We ran r2SCAN+rVV10 on an isolated platinum adatom on the (111) surface of aluminum subjected to 1.5% tensile biaxial strain and found that its distance to the nearest Al atom (at the easiest hop's saddle) is 2.33 Å, its height above the clean surface's outermost atom (at the easiest hop's saddle) is 1.43 Å, its Bader charge (at the easiest hop's saddle) is -2.16 e and its magnitude of its Hirshfeld spin moment (at the easiest hop's saddle) is 0.00 μB.